Computed values

[HSE06] near-interface Si dangling-bond defect backed by one N and two C at nitrided SiO2 on 4H-SiC(11-20), 0.6 Å into the 4H-SiC from interface 1, total charge 0, reaction: Si• + HF → Si-F + H (remark: one path at one site in one model; not checked against measurements): energy of the initial state relative to the neutral dangling bond alone and HF in the gas = 0.11 eV, energy of the transition state relative to the neutral dangling bond alone and HF in the gas = 0.95 eV, reaction energy from separated reactants to separated products = -0.63 eV
[RPBE] •Si≡Si_3 centre near the interface of Si(001)/SiO2/HfO2, 0.6 Å into the Si from interface 4, the lower (001) face of Si against SiO2, total charge 0, reaction: Si• + HF → Si-F + H (remark: one path at one site in one model; the released atom ends up bonded, not free; the reactants have a lower arrangement; not checked against measurements): energy of the initial state relative to the neutral dangling bond alone and HF in the gas = 0.38 eV
[HISS] Si dangling bond (backed by two Si and one O) near the interface of SiO2 on Si(001) (model 3), 0.7 Å into the Si from interface 2, total charge 0, reaction: Si• + HF → Si-F + H (remark: one path at one site in one model; the released atom ends up bonded, not free; not checked against measurements): energy of the initial state relative to the neutral dangling bond alone and HF in the gas = 0.45 eV, energy of the final state relative to the neutral dangling bond alone and HF in the gas = -0.30 eV, reaction energy from separated reactants to separated products = 0.21 eV
[RPBE] threefold-coordinated Si atom bonded to two N and one O, close to the Si2N2O/Si(001) interface, 3.5 Å into the amorphous Si2N2O from interface 1, total charge 0, reaction: Si• + HF → Si-F + H (remark: one path at one site in one model; the released atom ends up bonded, not free; an end point may not be fully relaxed; not checked against measurements): energy of the initial state relative to the neutral dangling bond alone and HF in the gas = 0.48 eV, energy of the transition state relative to the neutral dangling bond alone and HF in the gas = 1.36 eV, energy of the final state relative to the neutral dangling bond alone and HF in the gas = -0.07 eV, reaction energy from separated reactants to separated products = -0.22 eV
[r2SCAN] SiO2 on fully strained Si0.75Ge0.25(110) (a_∥ = a_Si), Si dangling bond (backed by three Si, a centre of the Pb family) near the interface, 0.9 Å into the Si0.75Ge0.25 from interface 1, total charge 0, reaction: Si• + HF → Si-F + H (remark: one path at one site in one model; the released atom ends up bonded, not free; not checked against measurements): energy of the initial state relative to the neutral dangling bond alone and HF in the gas = -0.08 eV, energy of the transition state relative to the neutral dangling bond alone and HF in the gas = 0.95 eV, energy of the final state relative to the neutral dangling bond alone and HF in the gas = -0.25 eV, reaction energy from separated reactants to separated products = 0.26 eV